Relaxed structures from a DFT study of interstitial H in amorphous In-Ga-Zn oxide (In:Ga:Zn = 1:3:2)

They can include metastable forms and reference structures, such as a clean host or a free molecule. Learned potentials proposed many of the starting structures, and made any amorphous part.

A periodic cell (Ga36HIn12O96Zn24, charge +1), relaxed in r2SCAN:
169
Lattice="12.8947 0 0 0 12.8947 0 0 0 12.8947" pbc="T T T"
O 11.675 0.176 0.124
O 9.213 10.757 0.143
Ga 10.604 4.498 0.23
O 9.678 2.898 0.281
O 11.143 8.452 0.317
O 6.264 6.852 0.494
O 3.185 7.362 0.625
O 6.454 12.615 0.564
O 7.092 2.875 0.799
Zn 3.46 3.149 0.759
Ga 0.687 4.933 0.85
O 12.178 3.757 0.958
In 4.986 8.421 0.985
O 4.194 10.382 1.185
Zn 2.315 11.173 1.228
O 0.881 9.717 1.261
Ga 6.207 1.35 1.429
In 6.725 4.962 1.411
O 10.239 5.747 1.538
O 0.253 6.601 1.541
Ga 10.008 9.643 1.542
Ga 7.854 11.68 1.49
O 9.098 0.166 1.583
O 2.208 4.358 1.664
Ga 11.429 7.132 1.694
Zn 1.754 7.906 1.745
Ga 10.876 12.626 1.732
O 0.839 1.525 1.907
O 4.554 1.963 1.972
Zn 8.862 2.091 2.062
O 11.24 10.887 2.149
O 8.311 9.933 2.326
O 5.109 4.613 2.756
O 2.863 12.233 2.825
In 12.182 2.579 2.855
O 10.863 8.392 2.901
Zn 4.634 11.467 2.871
O 7.184 1.506 3.021
O 4.928 7.8 3.021
O 7.91 5.371 3.066
O 6.518 11.586 3.069
Zn 2.234 1.131 3.179
Ga 9.691 5.022 3.205
O 11.27 0.638 3.275
O 10.044 3.182 3.313
In 12.678 9.803 3.27
Ga 1.942 4.315 3.469
Ga 4.717 2.949 3.558
Ga 4.511 6.122 3.627
O 1.422 8.523 3.582
O 0.139 4.309 3.751
O 2.892 2.848 4.016
O 2.707 5.905 3.984
Ga 7.634 10.366 4.037
O 0.658 11.514 4.139
O 10.833 5.939 4.315
Ga 7.315 0.431 4.484
O 8.592 11.951 4.481
Ga 12.464 0.041 4.551
O 0.369 1.657 4.615
Zn 4.541 8.854 4.568
O 4.026 10.69 4.667
Zn 7.226 5.695 4.851
Ga 1.828 7.322 4.884
Ga 2.387 11.541 4.894
In 10.432 7.872 5.045
O 5.505 2.425 5.085
O 8.938 9.457 5.222
O 11.618 9.661 5.186
Ga 12.265 5.031 5.31
O 5.357 5.924 5.268
Zn 9.485 2.86 5.369
O 6.392 9.49 5.404
O 2.698 0.359 5.555
In 10.045 11.175 5.683
O 8.134 1.514 5.841
O 8.274 4.356 5.787
O 0.424 6.595 5.766
O 8.345 6.996 5.765
O 3.372 7.865 5.781
O 6.095 12.629 5.785
O 11.758 12.254 6.14
O 10.873 3.991 6.198
Zn 5.24 10.948 6.23
In 1.43 2.136 6.295
Zn 6.845 3.176 6.266
In 4.436 1.137 6.386
Ga 7.71 8.561 6.372
Zn 12.806 10.366 6.519
O 1.781 10.545 6.471
O 0.465 4.064 6.643
Ga 4.334 6.556 6.688
Zn 9.463 5.569 6.845
O 10.813 7.094 6.971
O 3.208 2.665 7.087
In 7.385 0.222 7.488
Zn 1.143 5.721 7.465
O 9.271 11.843 7.541
Ga 11.797 3.178 7.64
O 3.098 5.527 7.55
O 12.89 1.619 7.749
Zn 11.225 0.23 7.824
O 4.264 10.874 7.88
O 10.336 1.934 8.046
O 6.331 3.816 7.993
O 5.528 7.041 8.004
Ga 2.618 10.061 8.025
O 8.323 8.897 8.1
O 5.441 1.022 8.152
Ga 11.88 7.703 8.32
O 12.361 9.533 8.25
Ga 3.213 3.917 8.383
Zn 6.746 5.554 8.61
O 6.835 11.354 8.642
O 2.927 8.386 8.663
Ga 8.517 10.66 8.748
O 8.692 5.932 8.751
O 0.391 6.684 8.929
O 7.728 1.41 9.108
O 11.648 4.314 9.066
Ga 6.13 2.401 9.197
Ga 8.944 7.672 9.375
Ga 5.27 10.811 9.43
O 1.748 3.626 9.459
Ga 4.507 7.694 9.464
O 11.96 12.325 9.454
Zn 0.296 1.059 9.608
Ga 9.383 1.881 9.592
O 1.746 10.732 9.606
Ga 12.778 10.682 9.65
O 4.351 3.327 9.749
O 10.72 7.648 9.775
O 2.138 0.619 9.883
Zn 10.052 4.988 9.884
Zn 1.687 7.643 10.03
O 5.468 9.105 10.112
O 9.219 10.474 10.369
O 6.074 5.861 10.484
Zn 2.791 2.299 10.553
O 9.226 3.412 10.587
In 0.162 4.288 10.578
O 3.386 6.72 10.599
Ga 2.595 12.001 10.758
O 4.42 11.654 10.866
O 9.791 0.757 10.983
O 6.483 2.947 11.028
Ga 5.235 4.311 11.06
O 8.22 7.823 11.073
O 12.69 2.196 11.236
Zn 11.629 7.259 11.421
O 12.132 10.521 11.386
In 10.483 11.801 11.442
O 0.498 8.059 11.516
H 5.883 9.323 11.471
O 11.238 5.344 11.604
Ga 7.176 6.542 11.814
Zn 8.179 9.637 11.804
Ga 8.048 3.271 12.038
Zn 10.951 1.825 12.099
O 1.369 5.226 12.056
Ga 3.073 6.024 12.261
O 2.665 2.019 12.395
O 6.266 9.632 12.402
O 1.822 12.017 12.442
O 4.327 4.65 12.595
O 8.054 5.085 12.566
Ga 12.816 9.388 12.63
Zn 5.188 11.36 12.633
In 0.893 1.02 12.809

A periodic cell (Ga36HIn12O96Zn24, charge +1), relaxed in HSE06:
169
Lattice="12.8947 0 0 0 12.8947 0 0 0 12.8947" pbc="T T T"
O 11.673 0.164 0.133
Ga 10.616 4.495 0.238
O 9.214 10.751 0.151
O 9.686 2.904 0.275
O 11.136 8.464 0.324
O 6.259 6.847 0.503
O 3.179 7.36 0.611
O 6.461 12.614 0.576
O 7.113 2.877 0.813
Zn 3.459 3.152 0.75
Ga 0.686 4.936 0.847
O 12.183 3.759 0.967
In 4.972 8.406 0.987
O 4.197 10.369 1.181
Zn 2.317 11.166 1.226
O 0.867 9.719 1.251
Ga 6.22 1.351 1.431
In 6.748 4.971 1.423
O 10.25 5.745 1.539
O 0.24 6.6 1.525
Ga 7.854 11.684 1.514
O 9.105 0.159 1.596
Ga 10.015 9.65 1.553
O 2.197 4.353 1.661
Ga 11.423 7.141 1.685
Zn 1.733 7.909 1.721
Ga 10.881 12.622 1.738
O 0.833 1.522 1.9
O 4.577 1.979 1.96
Zn 8.866 2.09 2.062
O 11.245 10.888 2.163
O 8.327 9.941 2.337
O 5.13 4.62 2.756
O 2.861 12.227 2.834
In 12.193 2.576 2.851
O 10.871 8.39 2.902
Zn 4.629 11.44 2.874
O 7.188 1.488 3.026
O 4.918 7.797 3.017
O 7.929 5.383 3.061
O 6.519 11.564 3.065
Zn 2.22 1.125 3.185
Ga 9.705 5.025 3.206
O 11.288 0.646 3.268
O 10.052 3.187 3.312
In 12.68 9.804 3.274
Ga 4.725 2.954 3.546
Ga 1.944 4.306 3.463
Ga 4.511 6.12 3.625
O 1.399 8.506 3.57
O 0.143 4.286 3.761
O 2.905 2.849 3.993
O 2.71 5.894 3.969
Ga 7.637 10.368 4.041
O 0.66 11.507 4.149
O 10.831 5.94 4.325
Ga 12.467 0.036 4.544
Ga 7.325 0.438 4.501
O 8.587 11.951 4.492
O 0.398 1.636 4.608
Zn 4.554 8.842 4.583
O 4.022 10.677 4.671
Zn 7.233 5.713 4.843
Ga 1.827 7.308 4.862
Ga 2.395 11.548 4.898
In 10.441 7.88 5.036
O 5.501 2.443 5.082
O 8.947 9.46 5.22
O 11.613 9.672 5.178
Ga 12.266 5.023 5.31
O 5.358 5.934 5.263
Zn 9.481 2.878 5.371
O 6.405 9.495 5.41
O 2.713 0.357 5.568
O 0.433 6.575 5.746
In 10.036 11.176 5.689
O 8.269 4.366 5.777
O 8.347 7.011 5.761
O 3.367 7.839 5.765
O 6.095 12.64 5.785
O 8.134 1.517 5.854
O 11.736 12.264 6.121
O 10.872 4.002 6.215
Zn 5.24 10.958 6.226
In 1.42 2.128 6.301
Zn 6.85 3.181 6.273
In 4.438 1.161 6.375
Ga 7.728 8.573 6.372
Zn 12.805 10.379 6.51
O 1.779 10.562 6.476
O 0.458 4.053 6.645
Ga 4.324 6.539 6.686
Zn 9.462 5.588 6.835
O 10.81 7.127 6.959
O 3.189 2.658 7.088
In 7.375 0.221 7.492
O 3.091 5.506 7.543
Zn 1.136 5.726 7.456
O 9.249 11.831 7.532
O 12.889 1.626 7.747
Ga 11.799 3.186 7.652
Zn 11.237 0.241 7.815
O 4.264 10.88 7.882
O 6.369 3.815 8.01
O 5.501 7.022 8.013
Ga 2.614 10.085 8.029
O 5.452 1.05 8.126
O 10.344 1.937 8.068
O 8.314 8.898 8.108
O 12.352 9.56 8.246
Ga 11.869 7.736 8.309
Ga 3.2 3.905 8.387
Zn 6.748 5.56 8.627
O 6.827 11.361 8.646
O 2.92 8.409 8.652
O 8.705 5.935 8.756
Ga 8.503 10.662 8.751
O 0.383 6.726 8.891
O 7.726 1.387 9.119
O 11.671 4.304 9.089
Ga 6.145 2.403 9.199
Ga 4.487 7.715 9.449
Ga 8.944 7.671 9.381
Ga 5.264 10.814 9.43
O 11.976 12.333 9.435
O 1.755 3.619 9.48
Zn 0.311 1.045 9.603
Ga 9.376 1.861 9.6
O 1.741 10.739 9.612
Ga 12.773 10.696 9.648
O 4.359 3.325 9.738
O 10.718 7.675 9.768
O 2.15 0.612 9.887
Zn 10.056 4.96 9.886
Zn 1.676 7.653 10.014
O 5.456 9.111 10.104
O 9.194 10.489 10.374
O 6.08 5.847 10.499
Zn 2.814 2.283 10.556
O 9.215 3.394 10.588
In 0.166 4.237 10.604
O 3.377 6.745 10.593
Ga 2.597 11.998 10.765
O 4.418 11.652 10.869
O 9.805 0.735 10.979
O 6.48 2.942 11.038
Ga 5.235 4.304 11.055
O 8.214 7.814 11.074
O 12.695 2.176 11.251
Zn 11.644 7.239 11.393
O 12.121 10.535 11.382
O 0.486 8.076 11.51
H 5.875 9.318 11.475
In 10.461 11.783 11.463
O 11.241 5.332 11.609
Ga 7.168 6.541 11.822
Zn 8.174 9.629 11.81
Ga 8.046 3.277 12.044
Zn 10.947 1.801 12.107
O 1.354 5.229 12.051
Ga 3.062 6.029 12.241
O 2.652 2.021 12.397
O 6.253 9.612 12.398
O 1.827 12.028 12.446
O 4.299 4.65 12.564
O 8.042 5.086 12.574
Ga 12.795 9.393 12.625
Zn 5.2 11.354 12.635
In 0.896 1.016 12.814

A periodic cell (Ga36HIn12O96Zn24, charge +1), relaxed in r2SCAN:
169
Lattice="12.8947 0 0 0 12.8947 0 0 0 12.8947" pbc="T T T"
O 11.58 0.175 0.115
O 9.355 10.651 0.137
O 9.64 2.888 0.19
Ga 10.666 4.419 0.207
O 6.637 10.114 0.197
O 3.823 10.164 0.236
O 11.199 8.367 0.297
O 3.18 7.292 0.508
In 5.061 8.387 0.628
O 6.323 12.692 0.569
Zn 3.443 3.149 0.697
O 6.454 6.906 0.653
O 7.089 2.88 0.765
Ga 0.685 4.868 0.887
O 12.2 3.655 0.964
Zn 2.232 11.211 1.072
O 0.922 9.685 1.2
Ga 7.704 11.449 1.287
Ga 6.151 1.4 1.393
In 6.782 4.977 1.363
O 10.271 5.693 1.478
O 8.977 0.028 1.601
O 0.292 6.549 1.558
Ga 10.069 9.611 1.573
O 2.231 4.327 1.674
Ga 11.466 7.079 1.684
Zn 1.832 7.851 1.71
Ga 10.776 12.556 1.718
O 0.864 1.438 1.925
O 4.503 2.03 1.997
Zn 8.82 2.014 1.959
O 11.32 10.858 2.166
O 8.42 9.967 2.416
O 3.107 12.295 2.368
Zn 2.525 1.172 2.828
O 5.161 4.689 2.782
In 12.207 2.506 2.886
O 4.753 7.952 2.865
O 10.91 8.351 2.879
O 7.121 1.566 2.989
O 7.951 5.317 3.049
Ga 9.724 4.979 3.143
O 6.533 11.609 3.141
Zn 4.692 11.713 3.051
O 11.304 0.536 3.249
O 10.055 3.126 3.224
In 12.797 9.81 3.244
Ga 1.978 4.316 3.483
O 1.503 8.502 3.536
Ga 4.723 3.05 3.576
Ga 4.549 6.254 3.556
O 0.168 4.29 3.711
O 2.888 2.806 4.006
O 2.767 5.899 3.995
Ga 7.69 10.353 4.063
O 0.87 11.518 4.132
O 10.865 5.896 4.256
Ga 7.276 0.395 4.351
Zn 4.487 8.925 4.489
Ga 12.57 12.891 4.5
O 0.198 1.699 4.722
O 4.02 10.791 4.706
O 8.513 11.928 4.741
Zn 7.241 5.705 4.808
Ga 1.873 7.316 4.869
In 10.485 7.828 4.998
O 5.473 2.483 5.104
O 11.732 9.602 5.142
Zn 9.533 2.903 5.231
O 5.41 6.169 5.223
O 9.016 9.421 5.232
Ga 12.293 5.009 5.269
Ga 2.387 11.484 5.254
O 6.433 9.498 5.388
O 8.188 1.558 5.649
In 10.171 11.099 5.637
O 2.704 0.349 5.655
O 0.44 6.592 5.705
O 8.385 6.987 5.727
O 8.292 4.366 5.76
O 3.37 7.955 5.806
O 6.093 12.762 5.821
O 11.873 12.171 6.103
Zn 6.908 3.154 6.194
O 10.883 3.981 6.156
Zn 5.386 10.966 6.235
In 1.451 2.148 6.265
In 4.455 1.188 6.43
Ga 7.752 8.539 6.357
O 0.471 4.063 6.613
Zn 12.823 10.25 6.584
Ga 4.384 6.679 6.725
O 1.804 10.406 6.661
Zn 9.485 5.566 6.821
O 10.841 7.077 6.937
O 3.225 2.71 7.08
In 7.811 0.18 7.186
Zn 1.165 5.714 7.401
O 3.13 5.558 7.465
Ga 11.774 3.141 7.592
O 9.44 11.718 7.552
O 0 1.62 7.731
Zn 11.34 0.183 7.783
O 4.232 11.082 7.786
O 6.291 3.677 7.928
O 10.302 1.829 7.966
O 5.56 7.037 8.105
O 8.274 8.876 8.114
Ga 2.782 10.026 8.2
Ga 11.869 7.664 8.324
O 12.325 9.498 8.298
O 6.839 11.451 8.341
O 5.116 0.883 8.432
Ga 3.212 3.984 8.379
Zn 6.748 5.436 8.535
O 8.672 5.897 8.702
Ga 8.45 10.646 8.731
O 7.663 1.318 8.878
O 0.43 6.688 8.861
O 11.606 4.271 9.02
O 3.213 8.449 8.98
Ga 5.208 12.037 9.029
Ga 6.091 2.321 9.181
O 1.718 3.628 9.402
Ga 8.908 7.624 9.384
O 12.019 12.306 9.445
Ga 9.309 1.795 9.5
Zn 0.307 1.059 9.587
O 4.325 3.298 9.72
O 1.773 10.712 9.665
Ga 12.801 10.658 9.668
O 2.174 0.643 9.751
Ga 4.637 7.396 9.786
O 10.697 7.571 9.758
Zn 10.007 4.931 9.86
Zn 1.74 7.559 10.006
O 6.021 5.696 10.361
O 3.243 6.311 10.448
O 9.008 10.54 10.403
Zn 2.755 2.313 10.511
O 9.13 3.337 10.466
In 0.134 4.271 10.531
O 4.454 11.789 10.696
Ga 2.572 12.075 10.719
O 9.724 0.671 10.886
O 6.441 2.776 11
Ga 5.237 4.198 11.061
O 8.22 7.803 11.068
O 12.63 2.173 11.191
O 5.438 8.084 11.313
Zn 11.595 7.214 11.42
O 12.094 10.452 11.367
In 10.438 11.725 11.444
O 0.502 8 11.46
O 11.228 5.274 11.563
Ga 6.878 6.713 11.727
Zn 8.07 9.576 11.855
Zn 10.861 1.762 11.998
Ga 8 3.296 11.968
O 1.318 5.105 12.076
Ga 3.02 5.91 12.214
O 1.687 12.079 12.322
O 2.596 2.02 12.358
O 7.834 5.096 12.378
H 3.384 9.779 12.357
Zn 5.345 11.406 12.372
O 4.366 4.611 12.599
Ga 12.815 9.312 12.596
In 0.786 1.065 12.792

A periodic cell (Ga36HIn12O96Zn24, charge +1), relaxed in HSE06:
169
Lattice="12.8947 0 0 0 12.8947 0 0 0 12.8947" pbc="T T T"
O 11.582 0.161 0.124
O 9.36 10.646 0.144
O 9.647 2.892 0.188
Ga 10.67 4.418 0.214
O 6.641 10.117 0.196
O 3.834 10.152 0.233
O 11.192 8.376 0.298
O 3.174 7.287 0.503
O 6.436 6.895 0.647
In 5.049 8.37 0.623
O 6.334 12.697 0.574
Zn 3.443 3.149 0.696
O 7.103 2.882 0.775
Ga 0.681 4.869 0.887
O 12.199 3.66 0.975
Zn 2.242 11.203 1.064
O 0.907 9.691 1.191
Ga 7.702 11.446 1.291
Ga 6.166 1.4 1.4
In 6.802 4.984 1.371
O 10.279 5.691 1.482
O 0.278 6.547 1.547
O 8.984 0.021 1.601
Ga 10.069 9.615 1.584
O 2.221 4.323 1.671
Ga 11.459 7.087 1.674
Zn 1.808 7.854 1.687
Ga 10.78 12.55 1.723
O 0.862 1.445 1.913
O 4.523 2.034 1.99
Zn 8.827 2.011 1.963
O 11.318 10.855 2.183
O 8.417 9.964 2.413
O 3.108 12.288 2.371
Zn 2.517 1.165 2.824
O 5.182 4.688 2.786
In 12.219 2.503 2.885
O 4.754 7.941 2.865
O 10.909 8.348 2.877
O 7.129 1.554 2.997
O 7.967 5.331 3.04
Ga 9.735 4.981 3.146
O 6.533 11.605 3.143
Zn 4.687 11.7 3.071
O 11.321 0.544 3.239
O 10.064 3.131 3.232
In 12.797 9.814 3.248
Ga 1.979 4.307 3.477
O 1.48 8.491 3.525
Ga 4.732 3.047 3.568
Ga 4.549 6.246 3.553
O 0.173 4.271 3.72
O 2.902 2.806 3.984
O 2.769 5.889 3.981
Ga 7.694 10.359 4.058
O 0.868 11.511 4.151
O 10.861 5.897 4.268
Ga 7.289 0.391 4.363
Zn 4.5 8.908 4.499
Ga 12.569 12.888 4.497
O 0.229 1.683 4.709
O 4.015 10.775 4.715
O 8.527 11.926 4.722
Zn 7.249 5.723 4.796
Ga 1.871 7.304 4.846
In 10.492 7.837 4.991
O 5.466 2.485 5.107
O 11.725 9.613 5.135
Zn 9.527 2.912 5.239
O 5.407 6.168 5.22
O 9.024 9.425 5.225
Ga 12.293 5.003 5.267
Ga 2.391 11.484 5.266
O 6.447 9.506 5.391
In 10.159 11.1 5.646
O 2.716 0.343 5.67
O 8.19 1.547 5.669
O 8.285 4.372 5.746
O 0.447 6.574 5.683
O 8.386 7 5.724
O 3.365 7.929 5.792
O 6.098 12.766 5.825
O 11.849 12.179 6.088
Zn 6.91 3.155 6.194
O 10.881 3.991 6.171
Zn 5.384 10.971 6.234
In 1.44 2.143 6.271
In 4.452 1.197 6.427
Ga 7.769 8.552 6.353
O 0.466 4.058 6.615
Zn 12.822 10.261 6.575
Ga 4.375 6.659 6.721
O 1.804 10.413 6.669
Zn 9.482 5.581 6.809
O 10.835 7.108 6.925
O 3.207 2.696 7.082
In 7.79 0.18 7.201
Zn 1.161 5.724 7.389
O 3.125 5.536 7.459
O 9.408 11.715 7.541
Ga 11.779 3.156 7.604
O -0.001 1.633 7.728
Zn 11.346 0.2 7.771
O 4.233 11.085 7.791
O 6.317 3.671 7.937
O 10.313 1.841 7.989
O 5.533 7.02 8.112
O 8.267 8.878 8.116
Ga 2.779 10.04 8.208
Ga 11.857 7.697 8.313
O 12.303 9.529 8.29
O 5.134 0.887 8.416
Ga 3.197 3.969 8.381
O 6.832 11.456 8.356
Zn 6.748 5.437 8.547
O 8.681 5.896 8.703
Ga 8.439 10.646 8.736
O 0.433 6.747 8.812
O 7.668 1.309 8.89
O 11.629 4.27 9.044
O 3.215 8.473 8.991
Ga 5.201 12.046 9.028
Ga 6.102 2.321 9.183
O 1.721 3.626 9.425
Ga 8.907 7.621 9.382
O 12.037 12.318 9.419
Ga 9.311 1.783 9.512
Zn 0.32 1.05 9.579
O 4.33 3.296 9.71
O 1.766 10.721 9.666
Ga 12.794 10.673 9.662
O 2.183 0.64 9.759
Ga 4.624 7.407 9.786
O 10.693 7.587 9.751
Zn 10.011 4.911 9.863
Zn 1.73 7.567 9.996
O 6.022 5.691 10.369
O 3.233 6.33 10.45
O 8.995 10.552 10.406
Zn 2.771 2.305 10.518
O 9.128 3.323 10.475
In 0.134 4.222 10.563
O 4.455 11.799 10.695
Ga 2.574 12.072 10.721
O 9.743 0.653 10.884
O 6.44 2.781 11.003
Ga 5.233 4.197 11.054
O 8.206 7.8 11.058
O 12.635 2.153 11.207
O 5.43 8.077 11.315
Zn 11.602 7.205 11.403
O 12.088 10.472 11.36
O 0.489 8.016 11.455
In 10.419 11.712 11.464
O 11.232 5.267 11.571
Ga 6.87 6.712 11.726
Zn 8.068 9.574 11.855
Zn 10.858 1.74 12.016
Ga 7.998 3.301 11.974
O 1.305 5.108 12.075
Ga 3.01 5.91 12.205
O 1.699 12.088 12.324
O 2.586 2.021 12.363
O 7.824 5.095 12.387
H 3.403 9.777 12.351
Zn 5.354 11.411 12.374
O 4.341 4.605 12.574
Ga 12.796 9.322 12.588
In 0.794 1.057 12.794

A periodic cell (Ga36HIn12O96Zn24, charge +1), relaxed in r2SCAN:
169
Lattice="12.8947 0 0 0 12.8947 0 0 0 12.8947" pbc="T T T"
O 11.65 0.183 0.102
O 6.643 10.057 0.094
O 9.369 10.694 0.081
Ga 10.635 4.466 0.216
O 9.671 2.879 0.287
O 11.203 8.397 0.276
O 6.307 6.907 0.444
O 6.331 12.718 0.533
O 3.291 7.414 0.587
Zn 3.489 3.196 0.73
O 7.029 2.917 0.757
Ga 0.724 4.941 0.828
O 12.226 3.741 0.912
In 5.132 8.552 0.956
O 4.119 10.393 1.079
Zn 2.295 11.182 1.144
O 0.904 9.714 1.203
Ga 7.667 11.444 1.276
Ga 6.179 1.383 1.433
In 6.721 4.985 1.375
O 8.964 0.036 1.51
O 10.291 5.727 1.517
O 0.332 6.608 1.53
Ga 10.065 9.619 1.505
O 2.26 4.408 1.645
Ga 11.498 7.107 1.673
Zn 1.84 7.947 1.698
Ga 10.754 12.565 1.658
O 0.885 1.552 1.913
O 4.502 1.997 2.016
Zn 8.886 1.967 2.053
O 11.286 10.877 2.107
O 8.414 9.848 2.32
O 5.109 4.661 2.734
In 12.184 2.581 2.83
Zn 4.635 11.409 2.778
O 2.886 12.238 2.766
Zn 2.468 1.208 2.926
O 10.96 8.372 2.874
O 6.505 11.437 2.946
O 7.169 1.538 3.018
O 7.913 5.398 3.024
O 4.952 7.865 2.988
O 11.224 0.64 3.153
Ga 9.687 5.014 3.171
In 12.715 9.821 3.229
O 10.035 3.174 3.284
Ga 1.945 4.374 3.444
O 1.493 8.578 3.543
Ga 4.704 3.03 3.579
Ga 4.532 6.19 3.585
O 0.139 4.358 3.68
O 2.863 2.889 4.012
O 2.735 5.951 3.97
Ga 7.669 10.341 3.955
O 0.646 11.581 4.058
O 10.807 5.935 4.304
Ga 12.413 0.075 4.458
Ga 7.342 0.452 4.465
O 8.557 11.945 4.457
Zn 4.547 8.884 4.562
O 4.02 10.722 4.623
O 0.112 1.756 4.688
Zn 7.242 5.707 4.821
Ga 2.394 11.626 4.755
Ga 1.851 7.374 4.854
In 10.464 7.897 4.995
O 5.492 2.477 5.084
O 11.627 9.695 5.134
O 5.372 5.981 5.234
O 8.953 9.451 5.19
Zn 9.522 2.873 5.342
Ga 12.276 5.049 5.255
O 6.399 9.497 5.387
O 2.693 0.416 5.489
O 0.428 6.63 5.695
In 10.026 11.186 5.651
O 6.084 12.663 5.737
O 8.159 1.52 5.822
O 8.294 4.366 5.756
O 8.351 6.992 5.759
O 3.377 7.908 5.814
O 11.733 12.278 6.075
In 1.438 2.159 6.183
Zn 6.894 3.155 6.224
O 10.89 4.03 6.19
Zn 5.248 10.966 6.176
Ga 7.722 8.568 6.334
In 4.427 1.167 6.362
O 1.763 10.623 6.364
Zn 12.788 10.443 6.456
O 0.491 4.095 6.577
Ga 4.364 6.58 6.676
Zn 9.529 5.59 6.781
O 10.826 7.155 6.94
O 3.192 2.694 7.053
Zn 1.158 5.739 7.384
In 7.364 0.197 7.465
O 9.231 11.844 7.5
Ga 11.841 3.206 7.609
O 3.118 5.575 7.552
O 0.043 1.657 7.715
Zn 11.294 0.286 7.755
O 4.284 10.871 7.843
O 6.336 3.799 7.94
Ga 2.567 10.25 7.929
O 10.37 1.964 8.024
O 5.611 6.975 7.985
O 5.433 1.023 8.127
O 8.321 8.892 8.071
O 12.394 9.589 8.193
Ga 11.912 7.763 8.272
Ga 3.199 3.938 8.351
Zn 6.892 5.496 8.47
O 6.819 11.319 8.641
O 8.763 5.936 8.739
Ga 8.516 10.656 8.718
O 0.444 6.753 8.818
O 2.896 8.586 8.773
O 11.702 4.35 9.034
O 7.737 1.422 9.053
Ga 6.136 2.401 9.155
Ga 9.002 7.698 9.337
Ga 5.273 10.722 9.42
O 11.978 12.367 9.403
O 1.758 3.672 9.454
H 3.455 8.972 9.479
O 1.748 10.872 9.525
Zn 0.333 1.08 9.568
Ga 9.398 1.85 9.556
Ga 12.788 10.73 9.601
O 4.364 3.364 9.713
Ga 4.926 7.343 9.69
O 10.771 7.685 9.746
O 2.189 0.698 9.839
Zn 10.086 4.946 9.861
Zn 1.704 7.527 10.036
O 5.275 9.044 10.179
O 9.211 10.452 10.333
O 6.094 5.934 10.443
O 3.423 6.647 10.543
Zn 2.799 2.362 10.558
O 9.273 3.372 10.589
In 0.166 4.265 10.594
Ga 2.621 12.081 10.723
O 4.421 11.643 10.806
O 9.776 0.709 10.937
O 6.527 3.014 10.955
Ga 5.252 4.327 11.024
O 8.201 7.874 11.002
O 12.675 2.193 11.21
O 12.175 10.513 11.332
Zn 11.627 7.255 11.409
In 10.491 11.759 11.426
O 0.528 8.021 11.488
O 11.256 5.326 11.586
Ga 7.261 6.576 11.811
Zn 8.109 9.683 11.777
Ga 8.063 3.261 12.033
O 1.416 5.238 12.036
Zn 10.915 1.794 12.053
Ga 3.114 6.053 12.274
O 2.632 2.082 12.396
O 1.814 12.086 12.388
O 8.073 5.091 12.523
O 4.397 4.684 12.58
Ga 12.84 9.366 12.579
Zn 5.196 11.375 12.557
In 0.854 1.054 12.804
